First-principles data

Within DFT-r2SCAN, amorphous GaZnO_x with Ga/Zn = 1/5 (atomic ratio) (remark: a learned potential made the glass) is found to have a share of Ga atoms with coordination number 4 of 92 % and a share of Ga atoms with coordination number 5 of 8 %. amorphous In_10Ga_1Zn_1O_x was studied in DFT-r2SCAN (remark: a learned potential made the glass), where its share of Ga atoms with coordination number 4 equals 64 %, its share of Ga atoms with coordination number 5 equals 31 % and its share of Ga atoms with coordination number 6 equals 5 %.